Within RPBE//rev-vdW-DF2, N2H4* dissociation to 2 NH2* on the Ru(0001) surface covered with 5.9 CH3 per nm² (surface cell area 1.02 nm²) (remark: any barrier to entering the layer is left out) is found to have an Ea,app (from the gas-phase reactant) of 0.03 eV.
CH3CH2I* dissociation into CH3CHI* + H* on the Ir(111) surface at an acac coverage of 3.1 nm⁻² (1.61 nm² cell, acac: acetylacetonate) was studied in RPBE//rev-vdW-DF2 (remark: the layer has a lower arrangement that the search missed; the layer rearranges into a higher form than its reference, and a lower one may exist; the search may have missed a lower arrangement of the layer), where its Ea,app (from the gas-phase reactant) equals 3.51 eV.
Within RPBE//rev-vdW-DF2, the reaction BH3* → BH2* + H* on Mo(321) precovered with 3.0 (CH3)3CN per nm² (1.67 nm² cell) (remark: the layer has a lower arrangement that the search missed; counts from the reactant's rearranged layer; the search may have missed a lower arrangement of the layer; any barrier to entering the layer is left out) is found to have an Ea,app (from the gas-phase reactant) of -2.33 eV.
Within r2SCAN+rVV10//rev-vdW-DF2, the reaction chd* → cyclo[CH2CHCHCHCHCH]* + H* on Rh(111) precovered with 1.9 (EtCp) per nm² (1.57 nm² cell, chd: 1,3-cyclohexadiene) (remark: the same calculation in rev-vdW-DF2 missed its lab check on clean surfaces' barriers; any barrier to entering the layer is left out; the slab's lower magnetic state isn't used) is found to have an Ea,app (from the gas-phase reactant) of -2.06 eV.